DFT results

Formula; Space group; System; Method; Volume [Å³/atom]
TaNb2Mo; Immm; -; PBEsol; 16.9
CdInPSe; R3m; -; r2SCAN+D3(BJ)-ATM; 26.9
WPt; Amm2; -; r2SCAN; 15.3
HfZr2Cu; P4/mmm; +0.8% equibiaxial strain in (001); r2SCAN+SOC; 20.1
Cr2In; I4/mmm; -; PBEsol; 14.1
LaAgIn5; P4/mmm; -; SevenNet-l3i5 (machine-learned potential); 26.3
Ga3P2As; P3m1; -; GFN1-xTB (tight binding); 23.0
Sr2NH; P-3m1; -; r2SCAN; 19.7
B3As2Sb; Imm2; +1.5% uniaxial strain along [010]; MACE-MPA-0 (machine-learned potential); 15.3
Ni2Ga2Al; P-3m1; -0.5% equibiaxial strain in (0001); optB86b-vdW; 13.6
ordered In0.25Al0.75N; P3m1; external pressure of 8 GPa; PET-OMAD-S (machine-learned potential); 11.2
GaB3N3As; R3m; -; PET-OMAD-S (machine-learned potential); 9.1
FeZn2Cu; P4/mmm; -; r2SCAN; 12.5
PtPd2; P-3m1; +3% biaxial strain in the (0001) plane; EAM (force field); 15.1
Ca5MgSSe5; Cm; -; SevenNet-0 (machine-learned potential); 25.0
CuAl2-type In2Cu; -; -; PBEsol; 19.1
ordered Sc0.5In0.5N; P3m1; -1.5% [1-100] uniaxial strain; LDA; 14.5
Cs2ZnF5; P4/mmm; -2% equibiaxial strain in (001); HSE06; 21.3
Sc2GaN3; P-3m1; -1% equibiaxial strain in (0001); r2SCAN; 10.6
Al4PtNi; P2/m; -; PET-OMat-S (machine-learned potential); 14.5
ordered Cd0.5Hg0.25Zn0.25Te; Pm; -; LDA; 32.0
InGaAl2Sb2As2; Cm; +2.4% uniaxial strain along [010]; r2SCAN; 27.5
LuTaN2; P63/mmc; -; r2SCAN; 11.5
SrHOI; P63mc; at 1.5 GPa; optB88-vdW; 21.9